DFT results

RPBE predicts that Ag at the Cu(111)/α-Al₂O₃(0001) coincidence interface with O-terminated α-Al₂O₃ (interfacial solute density of one atom per 0.72 nm², 13:4 surface cells in coincidence at 13.9°, Al₂O₃ side strained by -4.2% and -4.2%) (remark: the same calculation in r2SCAN missed its lab check; an idealized interface, with no sites tried inside the Al2O3; the host has moments that may be an artifact; the conductor would break within itself first; the fracture surfaces are metastable; the bare oxygen-rich face may have a lower form) has a solute-induced change in the work of separation per solute atom in the Rice-Wang model, solute on the Cu side after fracture (negative = embrittling) of -0.70 eV.
HSE gives a defect pair of a S atom occupying an O lattice site and a Sc atom occupying a Hf lattice site (S_O–Sc_Hf) in m-hafnia (charge 0, spin 1/2, on the O site with 3 Hf at a mean 2.08 Å, about C1 symmetry, nucleus: O with 3 Hf at 2.08 to 2.15 Å, 2.99 Å from the atom with the most spin) (remark: this charge is never the stable one) a ¹⁷O A-tensor eigenvalue of smallest magnitude of -3.19 MHz, an intermediate-magnitude principal value of the ¹⁷O hyperfine tensor of -3.23 MHz, an oxygen-17 hyperfine interaction tensor eigenvalue farthest from zero of -15.8 MHz and a core contribution to the ¹⁷O Fermi contact term of 3.28 MHz.
HSE06-D3(BJ)//r2SCAN+rVV10 predicts that the reaction O-H* + AlMe3 → O-AlMe2* + CH4 (first ligand exchange) on Ge(100)-(2×1) with one OH and one H per dimer, all OH on the same side of the dimer row (1.28 nm² surface cell) (remark: not checked against measurements) has an adsorption energy before reaction (negative if bound) of -1.50 eV, an E(separated products) − E(separated reactants) of -2.44 eV, an energy of the separated products relative to the separated reactants, at the best site found of -2.54 eV, an E_rxn with the gaseous product still adsorbed, relative to the separated reactants of -2.65 eV and an E_des of the gaseous product of 0.21 eV.
GGA-PBEsol gives non-polar orthorhombic (Pbcn) Hf0.5Zr0.5O2 with Ba on 3.12% of the cation sites and W on 3.12% of the cation sites (stress-free, one quasi-random Hf15Zr15BaWO64 cell) (remark: not checked against measurements) a ΔE relative to the polar Pca2_1 phase of 44.4 meV per formula unit.
r²SCAN gives a Zn atom (neighbours O at 1.88, 1.88 and 1.90 Å; nearest metal Zn at 2.63 Å; 2.14 Å from the defect) at an O vacancy (charge +2; the missing O was bonded to 2 In and 2 Zn; nearest metals Zn at 2.1 Å, In at 2.2 Å, In at 2.6 Å, Zn at 2.8 Å and Zn at 3.1 Å) in amorphous In-Ga-Zn oxide (In:Ga:Zn = 5:1:6) (remark: such values missed their lab check; a learned potential made the glass) a ⁶⁷Zn quadrupole coupling constant (C_Q) of 57.4 MHz and a quadrupole asymmetry parameter η of 0.09.
r2SCAN with HSE06 band edges gives Rh on Al's site in InAlP2 (space group P-4m2) (in the growth that favours it most, with chemical potentials relative to the elements of -1.3 eV for Rh and -1.03 eV for Al) (remark: the defect may not keep this charge in a larger cell; not checked against measurements) an E_form at the VBM (q = +3) of 2.52 eV.
DD-RSH-CAM predicts that Fe in an interstitial position (Feᵢ) in HZO (space group P2₁, monoclinic) (ordered phase of the alloy) (remark: this charge state isn't settled) has a shortest Fe–O bond length, q = -1 of 1.98 Å and a shortest Fe–O bond length, q = -2 of 2.08 Å.
r²SCAN gives an O atom (neighbours Zn at 1.96 Å (which has 4 O), Zn at 1.98 Å (4 O), In at 2.14 Å (5 O), In at 2.46 Å (5 O); 3.73 Å from the defect) at an O vacancy (charge +2; the missing O was bonded to 5 Zn; nearest metals Zn at 2.0 Å, Zn at 2.1 Å, Zn at 2.1 Å, Zn at 2.5 Å and Zn at 2.5 Å) in In-Zn-O in the amorphous phase (In:Zn at. ratio 1:2) (remark: such values missed their lab check; a learned potential made the glass; includes a lasting rearrangement of the glass) a ¹⁷O NMR quadrupolar coupling parameter C_Q of -1.29 MHz and a quadrupole asymmetry parameter η of 0.70.
RPBE//rev-vdW-DF2 gives the reaction Hf(MeCp)2* → Hf(cyclo[C(CH2)CHCHCHCH])(MeCp)* + H* on Si-terminated HfSi(210) (axes b < c < a) (remark: the barrier may be too low, as DFT didn't follow the whole path) an Ea from the adsorbed reactant of 0.65 eV.
r2SCAN+rVV10 gives a single Fe adatom on Cu(100) (remark: this method missed its lab check on metal adatoms) an energy of adsorption from the free atom (negative for stable adsorption) of -3.173 eV.
r2SCAN+rVV10 gives α-quartz SiO2(10-10) with 7.6 vicinal silanols per nm², after replacing 7.6 OH per nm² by F (1.31 nm² surface cell) a vacuum-level shift ΔE_vac from the unmodified surface, with the slab-interior potential as reference of 0.89 eV.
r²SCAN predicts that (Ca, Zr)-codoped w-GaN with Ca on 16.7% and Zr on 16.7% of cation sites ((0001) epitaxial film, +2% biaxial strain, alloy modeled by one Ga₃₂Ca₈Zr₈N₄₈ SQS) (remark: not checked against measurements) has a longitudinal wave velocity along the c axis at constant electric displacement of 6.39 km/s.
r²SCAN predicts that interstitial In in amorphous WSi₂ (inserted into the largest voids, then relaxed, average over sites) (remark: a learned potential made the glass) has an electrons lost by In at the lowest-barrier hop's transition state (Bader analysis) of 0.38 e, a QTAIM atomic volume of In at the saddle point of the hop with the smallest migration barrier of 17.0 Å^3, a magnetic moment of In at the saddle point of the jump with the lowest migration barrier of 0 Bohr magnetons and a nearest-neighbor distance of In at the saddle point of the lowest-barrier hop of 2.59 Å.
r2SCAN+rVV10 on r2SCAN geometries predicts that an extra Ag atom in amorphous La2Si2O7 (charge +2, Fermi level at mid-gap, mean over cells' lowest sites) (remark: not checked against measurements; a learned potential made the glass; the glass settled further in some cells) has an E_sol vs. bulk Ag of 2.81 eV and a solution energy relative to a free silver atom of -0.37 eV.
r2SCAN+rVV10 gives a single Cu adatom on Al(111) with Ag in a quarter of its top layer (remark: this method missed its lab check on metal adatoms; the added element's arrangement is assumed) an energy of adsorption from the free atom (negative for stable adsorption) of -3.008 eV.
BEEF-vdW + harmonic transition-state theory on rescaled rev-vdW-DF2 geometries and vibrations predicts that B diffusion toward the bulk at the Rh(110) surface (1.6 B/nm², most stable site at depth ≤ 2.15 Å → most stable site at 2.15–4.3 Å depth) (remark: not checked against measurements; a host atom moved far off its site) has a log₁₀[k(200 °C)/s⁻¹] of -7.9, a log₁₀[k(300 °C)/s⁻¹] of -4.3 and a log₁₀[k(400 °C)/s⁻¹] of -1.8.
transition-state theory with Eckart tunneling on r2SCAN-D4//ωB97X-D3(BJ) gives the gas-phase ligand exchange Ta(CH3O)5 + AlCl3 → Ta(CH3O)4Cl + Al(CH3O)Cl2 (remark: not checked against measurements; in ωB97M-V at 300 °C it's limited by collisions, so only an upper bound; overstated, as the saddle lies below the reactants; the pair may be trapped as a complex) a log10 k at 100 °C (high-pressure limit, k in cm³ molecule⁻¹ s⁻¹) of -9.6, a log10 k at 200 °C (high-pressure limit, k in cm³ molecule⁻¹ s⁻¹) of -9.6, a log10 k at 300 °C (high-pressure limit, k in cm³ molecule⁻¹ s⁻¹) of -9.6 and a log10 k at 400 °C (high-pressure limit, k in cm³ molecule⁻¹ s⁻¹) of -9.5.
GGA-PBEsol predicts that Hf₀.₅Zr₀.₅O₂ in the monoclinic P21/c phase, anion-doped with S on 1.56% of anion sites (fully relaxed, single Hf₁₆Zr₁₆O₆₃S SQS) (remark: not checked against measurements) has a ΔE relative to the polar Pca2_1 phase of -57.1 meV per formula unit.
HSE06 on r2SCAN geometries predicts that Fe on Si's site at the 90° Shockley partial in Si (space group Fd-3m) (Burgers vector 1/6⟨112⟩, line along ⟨110⟩, glide plane (111), core structure: glide set, with the single-period reconstruction, one defect per 15.4 Å of line) (remark: the same calculation in r2SCAN missed its lab check) has a binding energy to the dislocation (positive = attractive) for a mid-gap Fermi level, charge state 0 at the core and -1 in the bulk of 1.30 eV, a defect–dislocation binding energy for q = 0, positive for attraction of 1.47 eV and a defect–dislocation binding energy for q = -1, positive for attraction of 1.20 eV.
r2SCAN+rVV10 predicts that a surface O atom (bonded to 3 Al, and to C of the adsorbate; 0.1 Å below the adsorbate-free surface's top heavy atom) beside intact adsorbed CH2 on bare alpha-Al₂O₃ (0001) (adsorbed at a surface density of 0.73 × 10¹⁴ per cm²) has a length of the shortest oxygen–aluminum bond of 1.84 Å, a longest O–Al bond length of 1.96 Å and a distance from surface O to the bonded C atom of the adsorbate of 1.55 Å.
transition-state theory on PBEsol gives a single Zn adatom at an A step (with a square microfacet) of Hf(0001) (remark: the same calculation in r2SCAN+rVV10 missed its lab check on barriers) a single-path rate of terrace migration by hopping at 25 °C of 7.3e+09 s⁻¹, a single-path rate of terrace migration by hopping at 100 °C of 2.3e+10 s⁻¹ and a single-path rate of terrace migration by hopping at 250 °C of 8.4e+10 s⁻¹.
PBEsol ΔSCF on r2SCAN+rVV10 geometries predicts that an N atom (in C5H14NSi; bonded to 2 C and Si, and to Ti of the surface) of reacted SiMe3(NMe2) (split into C5H14NSi (on Ti) and H (on Ti)) on bare Ti(0001) surface (adsorbed at a surface density of 0.84 × 10¹⁴ per cm²) (remark: its lab check passed, but had no case like this; other products may be lower) has a N 1s core-level binding energy (CLBE, Fermi-level reference, aligned to one measured peak) of 399.55 eV.
r2SCAN ΔSCF on r2SCAN+rVV10 geometries gives a surface O atom (bonded to 2 Sn, and to Ga of the adsorbate; 0.7 Å below the adsorbate-free surface's top heavy atom) beside the adsorbed product of the step O-H* + GaEt3 → O-GaEt2* + C2H6 on hydroxylated rutile SnO₂(110) with 4.7 terminal and 4.7 bridging OH per nm² (adsorbed at a surface density of 0.78 × 10¹⁴ per cm²) (remark: its lab check passed, but had no case like this; the product may have lower forms) an O 1s core ionization energy (relative to the vacuum level of the surface with no adsorbate, calibrated using one experimental peak) of 536.00 eV, an O 1s core-level shift with respect to the substrate line of -0.01 eV, an initial-state part of BE(O 1s) − BE(substrate O 1s) of -0.09 eV and a relaxation contribution to the O 1s chemical shift with respect to the substrate peak of 0.08 eV.
LAK on r2SCAN geometries predicts that a Zn atom (bonded to 5 O; 3.49 Å from the defect) at an O vacancy (charge 0; the missing O was bonded to 3 In; nearest metals In at 1.9 Å, In at 1.9 Å, In at 2.3 Å, Zn at 3.5 Å and Zn at 3.5 Å) in a-InGaZnO (In:Ga:Zn = 3:1:2) (remark: such values missed their lab check; a learned potential made the glass; the sign means little, as η is near 1) has a ⁶⁷Zn quadrupole coupling constant (C_Q) of -7.0 MHz.